Calculated properties

Rh$_{3}$W [P6$_{3}$/mmc, no. 194], (10$\bar{1}$1) surface orientation, [$\bar{1}$2$\bar{1}$0] transport direction, no grain boundaries, purely diffuse surface scattering / r2SCAN + a Boltzmann size-effect model (remark: not checked against measurements; its bulk resistivity comes from a calculation that missed its lab check) / ρ$_{film}$ (5 nm, 295 K) 35.4 micro-ohm cm / ρ$_{film}$ (10 nm, 295 K) 29.2 micro-ohm cm / ρ$_{film}$ (20 nm, 295 K) 26.0 micro-ohm cm
gaseous RhF(CO)3⁺, doublet, cation of: tricarbonylfluororhodium / ωB97X-D3(BJ) / max. bond angle C-Rh-F 180 deg